PBEsol+D3 predicts that a (11-20)-oriented ordered In₀.₅Ga₀.₅Sb surface [P3m1] (4.5-Å-thick slab) has a calculated E_g^dir of 1.320 eV. Experimentally, bulk In0.5Ga0.5Sb (alloy, F-43m) has a band gap of 0.34 eV.

PBE gives a (001)-oriented TiTaSi₄ surface [P2/c] (8.3-Å-thick slab) an E_surf of 2.4 J m⁻².

PBE gives the (001) surface of MnP-type NiSi [Pnma] (8.3 Å film) a density of electronic states g(E) within roughly 0.2 eV on either side of the Fermi level of 0.435 states/eV per atom.

r2SCAN gives a Ga substitutional on Sn (GaSn) (4-fold site) in Sn₂Si₄C₃Ge₃ [P3m1] (1 out of 6) a unit-cell edge length a of 3.620 Å, a lattice constant c of 18.18 Å, a mean dopant–neighbour distance over the 4 closest atoms of 2.123 Å and a volumetric strain based on volume per atom of -1.951 %.